First-principles data

We ran PBEsol on Cr2ZnN [Cmcm, #63] and found that its volume per atom is 10.5 Å3/atom.